With SG4, we obtain for YSc3Sb3Te [#38] (remark: doubtful: it includes the strain energy of another functional's geometry) a Sc4Sb3Te–Y4Sb3Te mixing energy (Cmmm endmembers as reference) of 11.10 meV/atom.